First-principles data

With DFT-PBEsol, we obtain for the band of the O-H stretch of OH bonded to Ga and Si (one mode per cell) at the reacting site after the step O-SiH2(NHtBu)* + H2O → O-SiH2(OH)* + tBuNH2 (earlier: SiH2(NHtBu)2 binds at O-H and loses NHtBu as tBuNH2) on amorphous InGaZnO₄ surface with 6.9 OH groups per nm² (A_cell = 1.2 nm²) (remark: not checked against measurements; one small patch, and a learned potential made the glass; the product may have lower forms; rough, from few k-points) an infrared band strength per cell, summed over the two in-plane axes of 83 km/mol.
Calculations on the band of the O-H stretch of OH bonded to Si (one mode per cell) at the reacting site after the step O-MoOCl3* + H2S → O-MoOCl2(SH)* + HCl (earlier: MoOCl4 binds at O-H and loses Cl as HCl) on Q³ α-cristobalite SiO₂(101) surface (4.9 SiOH nm⁻²) (A_cell = 1.6 nm²) with DFT-PBEsol (remark: not checked against measurements; the product may have lower forms; rough, from few k-points) yield an infrared band strength per cell, summed over the two in-plane axes of 11 km/mol.
Calculations on the band of the bend of SiH bonded to three Si (6 modes per cell) at the reacting site after the step Si-H* + Hf(OMe)4 → Si-Hf(OMe)3* + MeOH on Si(100)-(2×1):H with one H bonded to each Si of every dimer (A_cell = 1.2 nm²) with r2SCAN+rVV10 (remark: not checked against measurements; the product may have lower forms) yield an IR band intensity per simulation cell (electric field along the surface normal) of 1.5 km/mol.
Calculations on the band of the bend of NH bonded to two Si (mixed with the rock of CH3 bonded to N; 2 modes per cell) at the reacting site after the step N-H* + Hf(NMe2)4 → N-Hf(NMe2)3* + HNMe2 on β-Si₃N₄(10-10) with NH₂ and NH coverages of 4.5 and 4.5 nm⁻² (A_cell = 1.3 nm²) with DFT-PBEsol (remark: not checked against measurements; the product may have lower forms; rough, from few k-points) yield an infrared band strength per cell, summed over the two in-plane axes of 440 km/mol.
Calculations on the band of the skeletal bend at CH bonded to two C and Ru (mixed with the Ru-C stretch of CH bonded to two C and Ru; the lower in wavenumber of 2 such; 2 modes per cell) at the reacting site before the step C5H5* + H* → CpH (earlier: CpH dissociates at a bond to H) on pristine Ru(0001) slab (A_cell = 1.0 nm²) with r2SCAN+rVV10 (remark: not checked against measurements) yield an IR band intensity per simulation cell (electric field along the surface normal) of 0.1 km/mol.
With r2SCAN+rVV10, we obtain for the band of the symmetric C-H stretch of CH3 bonded to Si (2 modes per cell) at the reacting site after the step SiMe3Cl → SiMe3* + Cl* on pristine (0001) facet of alpha-Al₂O₃ (A_cell = 1.4 nm²) (remark: not checked against measurements; other bonds also changed, which the equation doesn't show; the product may have lower forms) an IR band intensity per simulation cell (electric field along the surface normal) of 4.5 km/mol.
With DFT-PBEsol, we obtain for the band of the symmetric N-C stretch of CH3 bonded to N (4 modes per cell) at the reacting site after the step Hf(NMe2)4 → Hf(NMe2)3* + NMe2* on pristine Ir(111) slab (A_cell = 1.0 nm²) (remark: not checked against measurements; the product may have lower forms) an IR band intensity per simulation cell (electric field along the surface normal) of 40 km/mol.
With rev-vdW-DF2, we obtain for the band of the B-F stretch of F bonded to B and Mo (one mode per cell) at the reacting site before the step F* + BF2* → BF3 (earlier: BF3 dissociates at its bond to F) on pristine Mo(110) slab (A_cell = 1.1 nm²) (remark: not checked against measurements) an IR band intensity per simulation cell (electric field along the surface normal) of 39 km/mol.